Task: estimate the r²SCAN result for Rb3RhF7 (Cm).
Answer: site moments (Rh) 0.59 μB

Q: What does r²SCAN give for Ba2La3Cu2CmO10 (Amm2)?
A: The site moments (Cm) is 6.33 μB.

Q: What does r²SCAN give for TaNiAl (Imma)?
A: The site moments (Ta) is 0.14 μB and the site moments (Ni) is 0.15 μB.

Task: estimate the r²SCAN result for Fe2Zn (P-3m1).
Answer: site moments (Fe) 2.57 μB and site moments (Zn) -0.08 μB

Q: What does r2SCAN+U give for Pu7SiCl12 (R-3)?
A: The site moments (Si) is -0.18 μB.

Task: estimate the r²SCAN result for TiNiRhPd (Pmmm).
Answer: site moments (Ti) -0.15 μB, site moments (Ni) 0.57 μB, site moments (Rh) 0.24 μB and site moments (Pd) 0.12 μB

Q: What does r²SCAN give for Sc3PdN (Pm-3m)?
A: The site moments (Sc) is 0.15 μB and the site moments (Pd) is 0.05 μB.

Q: What does r2SCAN+rVV10 give for Cs3InPu2Br9 (C2/m)?
A: The site moments (Pu) is 5.15 μB.

Task: estimate the r²SCAN result for C14 Laves phase TaFe2.
Answer: site moments (Ta) -0.27 μB

Task: estimate the r²SCAN result for Na2PuF6 (Immm).
Answer: site moments (Pu) 3.53 μB

Q: What does r2SCAN+rVV10 give for LiSc3I8 (R-3m)?
A: The site moments (Sc) is 0.46 μB.

Task: estimate the r²SCAN result for ordered Hf0.5Ti0.5Ag2 (P4/mmm).
Answer: site moments (Hf) -0.29 μB and site moments (Ti) 0.82 μB

Task: estimate the r2SCAN+U result for CuNiCrO4 (Imma).
Answer: site moments (Cu) -0.63 μB, site moments (Ni) 1.38 μB and site moments (Cr) 2.18 μB

Q: What does r2SCAN+U give for ThPu2F11 (Ibam)?
A: The site moments (Pu) is 3.96 μB.

Q: What does r²SCAN give for VPt12In3 (P4/mmm)?
A: The site moments (V) is 1.29 μB.

Q: What does r²SCAN give for Co3Ni2Ir2 (C2/m)?
A: The site moments (Ni) is 0.83 μB and the site moments (Ir) is 0.87 μB.